Calculated properties

GaAlAs2 (P-4m2) with C on 12.5% of the Ga sites (1.4×10²¹ cm⁻³), ordered alloy, periodic array of neutral dopants, at the undoped r2SCAN lattice, no spin-orbit coupling by DFT (r2SCAN) (remark: not checked against measurements; its carriers are neither clearly free nor bound) → calculated mean energy of the impurity band in the gap (above the valence band edge) 1.14 eV, calculated bottom of the impurity band in the gap (above the valence band edge) 0.49 eV, calculated top of the impurity band in the gap (above the valence band edge) 1.31 eV, filling of the impurity band in the gap 51 %, share on C of the impurity band in the gap 20 %, share on C's neighbors of the impurity band in the gap 36 %
SiGe (F-43m) with Se replacing 1.56% of the Ge atoms (3.7×10²⁰ cm⁻³), long-range-ordered alloy, regularly spaced neutral dopants, constrained to the pristine r2SCAN cell, no SO coupling by TASK on r2SCAN geometries (remark: not checked against measurements; its carriers are neither clearly free nor bound) → calculated mean energy of the impurity band in the gap (above the valence band edge) 0.93 eV, calculated bottom of the impurity band in the gap (above the valence band edge) 0.57 eV, calculated top of the impurity band in the gap (above the valence band edge) 1.04 eV, filling of the impurity band in the gap 98 %, share on Se of the impurity band in the gap 14 %, share on Se's neighbors of the impurity band in the gap 37 %